We ran r²SCAN on CuCoTiS4 (Imma) and found that its CIELAB lightness is 71, its a* is -3, its yellowness (b*) is 5 and its C*ab is 5. When VAu5 (Cmmm) is calculated with r²SCAN, the V 3d PDOS at EF (states/eV/V atom) is 1.11 and the Au 5d PDOS at EF (states/eV/Au atom) is 0.078. We ran r²SCAN+rVV10 on C13H9ClN4OS (P-1) and found that its mean atoms-in-molecules (AIM) charge on C is 0.33 e, its mean atoms-in-molecules (AIM) charge on H is 0.10 e, its mean atoms-in-molecules (AIM) charge on O is -1.13 e, its mean atoms-in-molecules (AIM) charge on N is -1.02 e, its mean atoms-in-molecules (AIM) charge on S is 0.30 e and its mean atoms-in-molecules (AIM) charge on Cl is -0.25 e. We ran r²SCAN on the 119Sn Mössbauer spectrum of NiSnSb (Pmn21) and found that its δIS (Sn, rel. to CaSnO3 or SnO2) is 2.24 mm/s, its Sn quadrupole splitting is 1.08 mm/s, its tin electric field gradient (Vzz) is -13.0 ×10²¹ V/m² and its tin electric field gradient (EFG) asymmetry parameter is 0.11. When FeCoPt (P63/mmc) is calculated with r²SCAN, the CIELAB lightness is 84, the a* is -2, the yellowness (b*) is 1 and the C*ab is 2. When LiAc2RuO6 (C2/m) is calculated with r²SCAN, the CBM effective mass is 1.80 m_e. When AgGa (R-3m) is calculated with r²SCAN, the hyperbolic bandwidth is 0.00 eV and the mean imaginary part of the interband dielectric function from 800 to 2500 nm is 52. When Pd12Ga3Al (P4/mmm) is calculated with r²SCAN, the Pd 4d PDOS at EF (states/eV/Pd atom) is 0.83, the Ga 4s PDOS at EF (states/eV/Ga atom) is 0.21, the Ga 4p PDOS at EF (states/eV/Ga atom) is 0.15 and the Al 3p PDOS at EF (states/eV/Al atom) is 0.14. We ran r²SCAN on Fe2NiRh (Cmmm) and found that its interband contribution to ε2 at 3 eV is 19 and its interband contribution to ε2 at 5 eV is 5.5. When Al2SnSe4 (Cccm) is calculated with r²SCAN+rVV10 shifted to the HSE06 gap, the long-wavelength limit of the optical refractive index n∞ is 2.85, the electronic part of the relative permittivity (εel) is 8.10, the optical constant n at 589 nm is 3.21, the long-wavelength birefringence is 0.151, the optical birefringence at 589 nm is 0.302 and the E_onset (direct absorption, α = 1/μm) is 2.67 eV. We ran r²SCAN+rVV10 on KGa3Cl8 (C2/m) and found that its ΔEf is -1.48 eV atom⁻¹. We ran r²SCAN on Ca2Zn2In3 (Cmcm) and found that its bulk resistivity times mean free path along the axis where the product is largest is 31.9 ×10⁻¹⁶ Ω m². We ran r²SCAN+rVV10 on C20H14ClNO3 (P-1) and found that its magnitude of CQ(Cl) is 68.4 MHz and its frequency of the uppermost Cl NQR line is 34.3 MHz. When RbNaAgAs (P21/m) is calculated with r²SCAN+rVV10, the magnitude of CQ(Na) is 1.81 MHz, the frequency of the uppermost Na NQR line is 0.907 MHz, the silver electric field gradient (Vzz) is -20.7 ×10²¹ V/m², the silver electric field gradient (EFG) asymmetry parameter is 0.36, the arsenic electric field gradient (Vzz) is -6.13 ×10²¹ V/m² and the arsenic electric field gradient (EFG) asymmetry parameter is 0.84. We ran r²SCAN+rVV10 on Sr3InP (C2/m) and found that its Sr 4d PDOS at EF (states/eV/Sr atom) is 0.26, its In 5s PDOS at EF (states/eV/In atom) is 0.010, its In 5p PDOS at EF (states/eV/In atom) is 0.68 and its P 3p PDOS at EF (states/eV/P atom) is 0.062. When ZnIn4Ga3 (C2/m) is calculated with r²SCAN, the nearest-neighbour Zn–Ga distance is 2.73 Å, the shortest Ga–Ga distance is 2.74 Å and the nearest-neighbour In–Ga distance is 2.84 Å.